First-principles data

Formula	Symmetry	Method	Magnetisation μ_0M [T]	Spin polarisation P(E_F) [%]
Fe5CaSi3	Cmcm, #63	r2SCAN	1.01	-14
K2Cu3CdF12	R-3m	r2SCAN	0.065	51